Crystal & Space group & Method & Remark & Formation energy [eV per atom] \\
\hline
Mg2CoCuO6 & R3 & DFT (r2SCAN) & - & -1.6 \\
Cl$_3$IIn$_2$KTl & No. 6 & DFT (LDA) & doubtful: it includes the strain energy of another functional's geometry & -1.1 \\